Within r2SCAN meta-GGA, silver orthotellurate (Ag6TeO6) (R-3) is found to have a mean Ag on-site force constant of 97 N/m, a mean Te on-site force constant of 588 N/m and a mean O on-site force constant of 177 N/m. Within HSE06+SOC, hole carriers in BPSe4 (I-4) is found to have a S at carrier concentration 1e+18 cm⁻³ and T = 300 K of 405 μV/K, a S at carrier concentration 1e+19 cm⁻³ and T = 300 K of 214 μV/K, a S at carrier concentration 1e+20 cm⁻³ and T = 300 K of 73 μV/K and a S at carrier concentration 1e+21 cm⁻³ and T = 300 K of 55 μV/K. Within HSE06+SOC, free carriers (electrons) in beta-strontium disilicide is found to have a S at carrier concentration 1e+18 cm⁻³ and T = 300 K of -1 μV/K, a S at carrier concentration 1e+19 cm⁻³ and T = 300 K of -1 μV/K, a S at carrier concentration 1e+20 cm⁻³ and T = 300 K of -2 μV/K and a S at carrier concentration 1e+21 cm⁻³ and T = 300 K of -3 μV/K. Cs2Li14O14Pb3 (Immm) was studied in r2SCAN meta-GGA (remark: without LO-TO splitting), where its top zone-centre optical mode equals 664 cm⁻¹. Electrons in Na2B2O4(OH)4·6H2O (P-1) was studied in r2SCAN+SOC, where its S at carrier concentration 1e+18 cm⁻³ and T = 900 K equals -730 μV/K, its S at carrier concentration 1e+19 cm⁻³ and T = 900 K equals -531 μV/K, its S at carrier concentration 1e+20 cm⁻³ and T = 900 K equals -333 μV/K and its S at carrier concentration 1e+21 cm⁻³ and T = 900 K equals -137 μV/K. platinum diselenide (PtSe2) (R-3m) (for T = 600 K) was studied in r2SCAN+rVV10, where its single-grain lattice thermal conductivity κ_l (a axis, 100 nm grain) equals 20 W/(m K), its κ_L along b in a single 100 nm grain equals 20 W/(m K) and its c-axis κ_ph within one 100 nm crystallite equals 0.58 W/(m K). Within PBEsol+SOC, AsSc2Te (P63/mmc) is found to have a resistivity at 300 K with current parallel to a of 17 μΩ cm and a resistivity ρ_c at T = 300 K of 150 μΩ cm. V2P4S13 (P-1) was studied in r2SCAN+rVV10, where its maximum phonon frequency equals 647 cm⁻¹, its mean phonon frequency equals 279 cm⁻¹, its Θ_D from the first moment of the phonon DOS equals 535 K, its maximum phonon gap equals 39 cm⁻¹, its zero-point vibrational energy (ZPVE) equals 51.9 meV per atom and its isochoric specific heat capacity (298 K) equals 0.617 J g⁻¹ K⁻¹. Within r2SCAN meta-GGA, BaCu3O4 (Cmmm) is found to have a thermal pressure coefficient along the a axis at 300 K of 1.9 MPa/K, a thermal pressure slope ∂P_th/∂T along b at 300 K of 2.0 MPa/K and a thermal pressure slope ∂P_th/∂T along c at 300 K of 2.2 MPa/K. Ga2Se2Te2Zn (C2) was studied in r2SCAN and r2SCAN+rVV10, where its max. polar LO freq. equals 252 cm⁻¹. Within r2SCAN meta-GGA, CdSSeZn (P3m1) (for T = 300 K) is found to have a median mean free path (MFP) of heat-conducting phonons of 98 nm, a κ-weighted median phonon speed of 1.9 km/s and a κ-weighted median phonon relaxation time of 52 ps. phospham (PN2H) (P2/c) was studied in HSE06 hybrid DFT, where its ion-clamped dielectric constant equals 3.55, its index of refraction (n) equals 1.88, its double refraction equals 0.059, its reflectivity below the band gap equals 0.094 and its high-frequency polarizability α_∞ equals 4.09 Å³ per formula unit. Within r2SCAN meta-GGA, Sr3SF3 (R-3) (at 300 K) is found to have a cutoff frequency for 50% of the phonon heat transport in 100 nm grains of 60 cm⁻¹ and a cutoff frequency for 90% of the phonon heat transport in 100 nm grains of 128 cm⁻¹. Hole carriers in InPS4 (I-4) was studied in r2SCAN+SOC, where its S at carrier concentration 1e+18 cm⁻³ and T = 300 K equals 556 μV/K, its S at carrier concentration 1e+19 cm⁻³ and T = 300 K equals 359 μV/K, its S at carrier concentration 1e+20 cm⁻³ and T = 300 K equals 176 μV/K and its S at carrier concentration 1e+21 cm⁻³ and T = 300 K equals 74 μV/K. Within r2SCAN+U, quadruple perovskite YCu3Fe4O12 (Im-3) is found to have a maximum phonon frequency of 642 cm⁻¹, a maximum longitudinal phonon frequency at the Gamma point of 610 cm⁻¹, a mean phonon frequency of 363 cm⁻¹, a Θ_D from the first moment of the phonon DOS of 696 K, a maximum phonon gap of 16 cm⁻¹ and a zero-point vibrational energy (ZPVE) of 67.5 meV per atom. SmAuSn (P63mc) was studied in r2SCAN+SOC (remark: The undoped crystal's own electrons and holes change the coefficient by 10 μV/K or more up to 10²⁰ per cm³ at 300 K, up to 10²⁰ at 600 K and up to 10²⁰ at 900 K, and the second set's often at heavier doping and lower temperature too. Those values, of which some even have their sign reversed, hang on the overlap, and on giving electrons and holes the same relaxation time. r2SCAN can close a real gap. In the DFT code and without spin-orbit coupling, HSE06 gives these bands no gap), where its n_i at 300 K equals 2e+20 cm^-3, its n_i at 600 K equals 2.4e+20 cm^-3 and its n_i at 900 K equals 3e+20 cm^-3. URu3B2 (P6/mmm) was studied in r2SCAN meta-GGA (remark: has imaginary modes), where its largest imaginary phonon frequency equals -55 cm⁻¹ and its maximum phonon frequency equals 748 cm⁻¹. LaN5Si3 (P212121) was studied in r2SCAN meta-GGA (remark: signs depend on the cell's orientation), where its piezoelectric constant d14 equals 4.8 pC/N, its piezoelectric constant d25 equals 3.7 pC/N and its piezoelectric constant d36 equals 2.2 pC/N. Within HSE06+SOC, hole carriers in rubidium metaphosphate (RbPO3) (P21/c) (remark: The holes are so heavy that they may hop rather than move in bands, which the calculation assumes) is found to have a S at carrier concentration 1e+18 cm⁻³ and T = 600 K of 810 μV/K, a S at carrier concentration 1e+19 cm⁻³ and T = 600 K of 612 μV/K, a S at carrier concentration 1e+20 cm⁻³ and T = 600 K of 414 μV/K and a S at carrier concentration 1e+21 cm⁻³ and T = 600 K of 215 μV/K. As4Sr3 (Fdd2) was studied in r2SCAN and r2SCAN+rVV10 (remark: signs depend on the cell's orientation), where its r33 (electronic contribution) equals -1.34 pm/V, its r42 (electronic contribution) equals -1.05 pm/V, its r51 (electronic contribution) equals -1.39 pm/V, its r23 (electronic contribution) equals -0.98 pm/V and its r13 (electronic contribution) equals -1.00 pm/V. half-Heusler HfIrSb was studied in r2SCAN+SOC, where its S (undoped, τ ∝ 1/DOS, 600 K) equals -886 μV/K and its S (undoped, τ ∝ 1/DOS, 900 K) equals -575 μV/K. Within r2SCAN meta-GGA, O4Se3Y4 (Amm2) is found to have a max. polar LO freq. of 553 cm⁻¹. lead sesquioxide (Pb2O3) (P21/c) was studied in r2SCAN meta-GGA, where its specific heat (300 K) equals 0.233 J g⁻¹ K⁻¹. As3Mg2PSn2 (C2) was studied in r2SCAN+rVV10 and r2SCAN, where its maximum longitudinal piezoelectric coefficient e_33* equals 0.11 C/m2, its maximum longitudinal piezoelectric coefficient d_33* equals 1.6 pC/N, its largest shear piezoelectric strain coefficient equals 2.9 pC/N, its absolute hydrostatic piezoelectric constant d_h equals 0.3 pC/N, its longitudinal g_max equals 15.7 mV m/N and its maximum thickness-mode electromechanical coupling coefficient k_t² equals 0.1 %.